ZrF3* → ZrF2* + F* step on ZrSi2(021) with Si termination and axes c < a < b | rev-vdW-DF2 | transition-state Zr–F bond length for the bond being broken 2.28 Å | magnitude of the imaginary vibrational wavenumber at the saddle point, slab kept rigid 58 1/cm | total net Bader charge of the adsorbed species in the TS geometry -0.17 e | ZPE difference between transition state and initial state -0.02 eV